Calculated properties

When Ba2CdTe2F2 in P-4m2 is calculated with r2SCAN+rVV10, the field gradient Vzz (Ba) is 6.21 ×10²¹ V/m², the field gradient's asymmetry (Ba) is 0.60, the quadrupole coupling size (Ba) is 35.4 MHz, the highest NQR line (Ba) is 18.8 MHz, the field gradient Vzz (Cd) is -1.27 ×10²¹ V/m² and the field gradient's asymmetry (Cd) is 0.00.
When CsTl₄Br₅ in Immm is calculated with r2SCAN+rVV10, the electron density of states mass is 0.83 m_e, the effective density of conduction states at 300 K is 1.9e+19 per cm³, the distance to the next conduction band is 0.17 eV, the hole mass is 0.85 m_e, the hole density of states mass is 1.4 m_e and the effective density of valence states at 300 K is 4.3e+19 per cm³.
When La₁₂YAl₃ in P4/mmm is calculated with r2SCAN meta-GGA, the interband ε2 (0.5 eV) is 89, the interband ε2 (0.75 eV) is 63, the interband ε2 (1 eV) is 50, the interband ε2 (1.25 eV) is 45, the interband ε2 (1.5 eV) is 36 and the interband ε2 (2 eV) is 25.
When Mn3CoAs2 in P-4m2 is calculated with r2SCAN meta-GGA, the states at the Fermi level is 0.29 per eV per atom.
We ran HSE06 hybrid DFT on Ga₂Br₂Cl in P1̄ and found that its theoretical least direct gap is 2.64 eV and its theoretical band gap with spin-orbit coupling is 2.38 eV.
When LaMgPd₄Sb₂ in R3̄m is calculated with r2SCAN meta-GGA, the shear modulus is 27.7 GPa, the Young's modulus is 76.2 GPa, the Poisson ratio is 0.37, the density is 8.75 g/cm³, the hydrostatic bulk modulus is 98.3 GPa and the universal anisotropy index is 0.66.
We ran r2SCAN+rVV10 on NaInGaI₃ in P2₁/m and found that its electrons per atom (filled shells, In 5s) is 1.9, its band centre from the valence band top (filled shells, In 5s) is -3.39 eV, its electrons per atom (filled shells, In 5p) is 1.0, its electrons per atom (filled shells, Ga 4s) is 1.5, its band centre from the valence band top (filled shells, Ga 4s) is -4.93 eV and its electrons per atom (filled shells, Ga 4p) is 1.5.
We ran r2SCAN meta-GGA on IrPd₄In₅ in P4/mmm and found that its states at the Fermi level is 0.31 per eV per atom.
When Rb₃DyBi₂Te₆ in C2/m is calculated with r2SCAN+rVV10, the mean electron effective mass is 0.45 m_e.
When LaRhSb₂ in P4/nmm is calculated with r2SCAN+rVV10, the permittivity at 633 nm (ε1) is -2.2 and the permittivity at 633 nm (ε2) is 13.
When W₂MoTe₂S₄ in P6̄m2 is calculated with r2SCAN+rVV10, the field gradient Vzz (Te) is -19.2 ×10²¹ V/m² and the field gradient's asymmetry (Te) is 0.00.
We ran r2SCAN meta-GGA on CaAu₅In in I4̄m2 and found that its mean Bader charge (Ca) is 1.49 e, its mean Bader charge (Au) is -0.47 e and its mean Bader charge (In) is 0.87 e.